Calculated properties

SevenNet-0+D3(BJ) (machine-learned potential) gives Sn3Pt2S10 [C2/m, No. 12] (remark: without LO-TO splitting) a top zone-centre optical mode of 315 cm-1.
DFT (PBEsol) gives Fe2CoPd3 [P4/mmm, No. 123] (remark: without LO-TO splitting) a top zone-centre optical mode of 252 cm-1.
PET-OMat-S (machine-learned potential) gives TiRu6Si5 [Cmmm] (remark: without LO-TO splitting) a top zone-centre optical mode of 461 cm-1.
PET-OMat-S (machine-learned potential) gives Ba2LaRh [P4/nmm, No. 129] (remark: without LO-TO splitting) a top zone-centre optical mode of 113 cm-1.
MACE-MPA-0 (machine-learned potential) gives Cs5CuBi2 [R-3m] (remark: without LO-TO splitting) a top zone-centre optical mode of 179 cm-1.
PET-OMAD-S (machine-learned potential) gives Sc4Ru2PdGa [R-3m, No. 166] (remark: without LO-TO splitting) a top zone-centre optical mode of 260 cm-1.
DFT (PBEsol) gives CaScSe2 [P4/nmm, No. 129] (remark: without LO-TO splitting) a top zone-centre optical mode of 250 cm-1.
PET-OMat-S (machine-learned potential) gives MnGaAl2 [I4/mmm, No. 139] (remark: without LO-TO splitting) a top zone-centre optical mode of 378 cm-1.
DFT (PBEsol) gives Ti2Ru3Sb2 [R3m] (remark: without LO-TO splitting) a top zone-centre optical mode of 265 cm-1.
PET-OMat-S (machine-learned potential) predicts that MnNi2Ga3 [P4/mmm, No. 123] (remark: without LO-TO splitting) has a top zone-centre optical mode of 243 cm-1.
rVV10 gives TiSn2TaS8 [P2/m] (remark: without LO-TO splitting) a top zone-centre optical mode of 331 cm-1.
SevenNet-0 (machine-learned potential) gives AuGaSe2 [P42/m, No. 84] (remark: without LO-TO splitting) a top zone-centre optical mode of 239 cm-1.